Crystal	Space group	Case	Functional	Remark	Result
ordered Sc0.6In0.4N	I4/mmm	+1.5% (001) biaxial strain	DFT-PBE	-	out-of-plane strain ε_⊥ for the (001) orientation -1.183 %
Zr2CSi	Pmmn	-	PET-OMat-S (machine-learned potential)	without LO-TO splitting	ω_max(Γ) 554 1/cm
PbHgS2	R-3m	-	MACE-MPA-0 (machine-learned potential)	-	elastic stiffness c11 59.54 GPa; elastic stiffness c12 74.70 GPa; elastic stiffness c13 48.78 GPa; elastic stiffness c33 82.93 GPa; elastic stiffness c44 -13.38 GPa
Li5AgO2S	P4/mmm	uniaxial strain ε = -0.75% along [100]	optB88-vdW	-	volume per atom 13.5 Å3/atom
Na-Ca compound NaCa	P4/mmm	at the lattice parameters of SrCa	DFT-PBEsol	-	lowest zone-center optical phonon frequency (negative if imaginary) 97.72 1/cm
CoBi2GeO6	R3	-	DFT-PBE	-	electronic DOS in a window of about ±0.2 eV centered on the Fermi energy 0.590 states/eV per atom; spin polarization P close to the Fermi level -100 %; highest spin moment of any atom 2.486 μB
Ti-Mo-Ru compound TiMoRu2	P4/mmm	-	WC	-	electronic DOS in a window of about ±0.2 eV centered on the Fermi energy 0.759 states/eV per atom; mean Fermi speed 4.343 10⁵ m/s
cadmium hafnium tin oxide Cd2HfSnO6	P4/m	-	DFT-PBEsol	-	m_h* (harmonic average over directions) 1.656 mₑ